Computed values

Task: estimate the r2SCAN meta-GGA result for Cd2OTe (I-42d).
Answer: shear modulus 15 GPa and Young's modulus 41 GPa

Task: estimate the r2SCAN meta-GGA result for α-potassium aluminium hydride.
Answer: shear modulus 8 GPa and Young's modulus 19 GPa

Task: estimate the r2SCAN meta-GGA result for lead dibromide (Fm-3m).
Answer: shear modulus 10 GPa and Young's modulus 28 GPa

Q: What does r2SCAN meta-GGA give for Ta2WC2 (tantalum tungsten carbide) (P4/nmm)?
A: The shear modulus is 197.7 GPa and the Young's modulus is 493 GPa.

Task: estimate the r2SCAN+U+rVV10 result for MnFe3ScIn3O12 (Pmma).
Answer: shear modulus 74 GPa and Young's modulus 197 GPa

Task: estimate the r2SCAN+U result for Na2Ti8RuVO22 (P1).
Answer: shear modulus 63 GPa and Young's modulus 158 GPa

Task: estimate the r2SCAN meta-GGA result for Mn4Fe3Se8 (manganese iron selenide) (P-3m1).
Answer: shear modulus 35 GPa and Young's modulus 89 GPa

Q: What does r2SCAN meta-GGA give for Ba2C3 (C2/m)?
A: The shear modulus is 14 GPa and the Young's modulus is 37 GPa.

Task: estimate the r2SCAN+rVV10 result for KVMoO6 (potassium vanadium molybdenum oxide) (Cm).
Answer: shear modulus 31 GPa and Young's modulus 77 GPa

Task: estimate the r2SCAN meta-GGA result for BaFeZnAs2 (barium iron zinc arsenide) (P4/nmm).
Answer: shear modulus 32 GPa and Young's modulus 80 GPa

Task: estimate the r2SCAN meta-GGA result for Re2Tc5Os2Ge (Amm2).
Answer: shear modulus 128 GPa and Young's modulus 340 GPa

Q: What does r2SCAN+U give for ZnNi3FeRuO8 (R3m)?
A: The shear modulus is 63 GPa and the Young's modulus is 170 GPa.

Q: What does r2SCAN+U give for Li2FeF4 (Pmmm)?
A: The shear modulus is 15 GPa and the Young's modulus is 42 GPa.

Q: What does r2SCAN meta-GGA give for Nb4ZnSi7 (niobium zinc silicide) (C2)?
A: The shear modulus is 127.7 GPa and the Young's modulus is 308 GPa.

Q: What does r2SCAN meta-GGA give for AcMnN2 (actinium manganese nitride) (Cmce)?
A: The shear modulus is 54 GPa and the Young's modulus is 140 GPa.

Task: estimate the GGA-PBEsol result for A15 Cr3Ge.
Answer: shear modulus 145 GPa and Young's modulus 365 GPa

Task: estimate the r2SCAN+U result for AlV2O4 (aluminum vanadium oxide) (C2/m).
Answer: shear modulus 92 GPa and Young's modulus 241 GPa

Q: What does r2SCAN+rVV10 give for NaBiSn2Te4 (P4/mmm)?
A: The shear modulus is 26 GPa and the Young's modulus is 66 GPa.

Task: estimate the GGA-PBEsol result for BaNiSi2O6 (I4/mmm).
Answer: shear modulus 33.5 GPa and Young's modulus 89 GPa

Q: What does r2SCAN meta-GGA give for PrCo2Al8 intermetallic (Pbam)?
A: The shear modulus is 77 GPa and the Young's modulus is 187 GPa.

Q: What does r2SCAN+rVV10 give for VSe5 (C2)?
A: The shear modulus is 8 GPa and the Young's modulus is 22 GPa.

Q: What does r2SCAN+rVV10 give for InAlSb2 (indium aluminum antimonide) (P-4m2)?
A: The shear modulus is 27 GPa and the Young's modulus is 68 GPa.

Q: What does r2SCAN meta-GGA give for AlWN3 (aluminum tungsten nitride) (R-3)?
A: The shear modulus is 132 GPa and the Young's modulus is 336 GPa.

Task: estimate the r2SCAN meta-GGA result for rhenium mononitride (Pm-3m).
Answer: shear modulus 199 GPa and Young's modulus 511 GPa

Task: estimate the r2SCAN meta-GGA result for LiC10 (lithium carbide) (Cmmm).
Answer: shear modulus 116 GPa and Young's modulus 276 GPa

Task: estimate the r2SCAN meta-GGA result for LiAsSe2 (Cc).
Answer: shear modulus 15 GPa and Young's modulus 38 GPa

Task: estimate the r2SCAN meta-GGA result for CoNi2B (cobalt nickel boride) (Pnma).
Answer: shear modulus 89 GPa and Young's modulus 237 GPa

Q: What does r2SCAN+rVV10 give for Pd2PtHg5Te (P-4m2)?
A: The shear modulus is 21 GPa and the Young's modulus is 59 GPa.

Task: estimate the r2SCAN meta-GGA result for Ni7Fe10O24 (nickel iron oxide) (C2/m).
Answer: shear modulus 60 GPa and Young's modulus 162 GPa

Q: What does r2SCAN meta-GGA give for NaRa4B3N6 (Im-3m)?
A: The shear modulus is 28 GPa and the Young's modulus is 73 GPa.

Q: What does r2SCAN+U give for FeAlVO5 (iron aluminum vanadium oxide) (C2/c)?
A: The shear modulus is 69 GPa and the Young's modulus is 184 GPa.

Q: What does r2SCAN meta-GGA give for CsMgMnBi2 intermetallic (I-4m2)?
A: The shear modulus is 11 GPa and the Young's modulus is 28 GPa.